An O atom (bonded to 3 Ga at 1.89 to 2.03 Å) in a-InGaZnO<sub>4</sub> obtained at a quenching rate of 270 K ps⁻¹ (defect-free quenched configuration #1) was studied in LAK on r2SCAN geometries (remark: such values missed their lab check; a learned potential made the glass), where its ¹⁷O C_Q equals -4.00 MHz.